Computed values

| crystal | symmetry | case | experiment | functional | remark | result |
|---|---|---|---|---|---|---|
| In6PAs5 | P3m1 | +1.2% biaxial strain in the (0001) plane | - | DFT-PBEsol | - | lowest optical phonon at the zone centre (negative if imaginary) 27.93 cm⁻¹ |
| cinnabar (HgS) | P3₂21 | - | formation enthalpy -58 kJ/mol (α) | r2SCAN+D4 | doubtful: it includes the strain energy of another functional's geometry | formation energy -0.26 eV per atom |
| ordered Ba₀.₅Sr₀.₅ZrO₃ | P4/mmm | - | - | DFT-PBEsol | - | lowest optical phonon at the zone centre (negative if imaginary) -44.44 cm⁻¹ |
| CoNiO4 | - | sheet, -1% uniaxial strain along a shortest lattice vector | - | WC | - | calculated band gap 0.00 eV |
| CuGaO₈W₂ | P2 | biaxially strained by -1.5% in the (001) plane | - | DFT-PBEsol | - | longest distance from W to its first shell of neighbours 2.034 Å; strain normal to the (001) plane 1.283 % |
| ordered W₀.₇₅Mo₀.₂₅O₃ | P4/mmm | biaxially strained by -2.4% in the (110) plane | - | DFT (r2SCAN) | - | calculated smallest direct gap 0.499 eV |
| Hf₃SSe₅ | R3 | biaxially strained by -0.5% in the (0001) plane | - | r2SCAN+D3(BJ) | - | mean electron effective mass 0.49 electron masses |
| N₂ScTi | P4/mmm | P4/mmm atomic arrangement with 67% mixed pairs | - | DFT-PBEsol | - | density of states within about 0.4 eV of the Fermi level 0.281 states/eV per atom; energy relative to the P4/mmm order with 22% unlike pairs 4.248 meV/atom |
| W2TeSe3 | - | sheet | - | DFT-PBEsol | - | mean distance to the nearest neighbour 2.555 Å; height between the outermost atoms 3.560 Å; lattice constant a 3.328 Å; lattice constant b 5.751 Å; mean distance from the Te site to its 3 nearest neighbours 2.705 Å |
| ordered Ta₀.₇₅Nb₀.₂₅C | C2/m | biaxially strained by +3% in the (001) plane | - | DFT (r2SCAN) | - | density of states within about 0.2 eV of the Fermi level 0.340 states/eV per atom; energy relative to the unstrained cell 40.91 meV/atom; mean in-plane stress, positive in tension 18.72 GPa |
| ordered In₀.₂₅Sc₀.₇₅N | Cmmm | - | - | DFT-PBE | - | volume 11.9 Å³ per atom |
| Si5Ge7 | P3 | - | - | DFT-PBE | - | density 4.046 g/cm³; mean distance to the nearest neighbour 2.407 Å; lattice constant a 6.857 Å; lattice constant c 6.540 Å; mean distance from the Si site to its 4 nearest neighbours 2.414 Å |
| O₆PbSrTi₂ | P4/mmm | biaxially strained by -0.5% in the (001) plane | - | DFT (r2SCAN) | - | lattice constant a 3.906 Å; lattice constant c 7.886 Å; density 6.716 g/cm³; mean distance to the nearest neighbour 2.117 Å; shortest distance from Pb to its first shell of neighbours 2.762 Å; longest distance from Pb to its first shell of neighbours 2.802 Å |
| Ge₂PbSi | P-4m2 | lattice parameters set to SnSiGe₂ values | - | DFT (r2SCAN) | - | bulk modulus 73 GPa |
| Co₂Cs₂O₇Sc₂ | C2/m | - | - | PBE+U | - | lattice constant a 10.80 Å; lattice constant b 5.888 Å; lattice constant c 9.310 Å; β of the conventional cell 98.00 ° |
| Mn7Pt15Zn6 | P-3m1 | - | - | DFT-PBE | - | net magnetic moment 1.00 μB per atom |
| TeZn | F-43m | - | band gap 2.25 eV (cubic, 300 K) | DFT-PBEsol | - | calculated band gap 1.27 eV |
| Ca₂O₄Sn | Pbam | -0.5% [001] uniaxial strain | - | PET-MAD-S 1.6+D3(BJ) (machine-learned potential) | without LO-TO splitting | highest zone-center phonon frequency 614 cm⁻¹ |
| NbSi₄TiW₂ | Pmm2 | +2% [010] uniaxial strain | - | DFT (LDA) | - | calculated band gap 0.00 eV |
| cubic ILi | - | - | shear modulus 10.89 GPa (rock salt, single crystal, 295 K, Hill average of single-crystal constants, ultrasonic pulse), Young's modulus 27.45 GPa (NaCl structure, polycrystal, 298 K, Voigt-Reuss-Hill average of single-crystal constants, from single-crystal elastic constants), Poisson's ratio 0.261 (rock salt, single crystal, 295 K, Hill average of single-crystal constants, ultrasonic pulse), longitudinal speed of sound 2.85 km/s (298 K), transverse speed of sound 1.609 km/s (NaCl structure, polycrystal, derived from elastic constants and density, VRH average) | DFT-PBE | - | shear modulus (Hill average) 13.33 GPa; Young's modulus (Hill average) 32.52 GPa; Poisson's ratio (Hill average) 0.220; longitudinal speed of sound in a polycrystal 3.039 km/s; transverse speed of sound in a polycrystal 1.821 km/s |
| WMoSTe3 | P3m1 | - | - | rVV10 | - | formation energy -0.22 eV per atom |
| NaLiVO2 | Pm | - | - | DFT-PBE | - | calculated band gap 0.00 eV |
| Al₈As₄NP₃ | R3m | - | - | GFN1-xTB (tight binding) | - | bulk modulus 69 GPa |
| ordered Ta₀.₃₇₅Nb₀.₆₂₅N | P3m1 | +1.5% [0001] uniaxial strain | - | DFT (r2SCAN) | - | density of states within about 0.4 eV of the Fermi level 0.071 states/eV per atom; energy relative to the unstrained cell 5.636 meV/atom; uniaxial stress, positive in tension 11.32 GPa |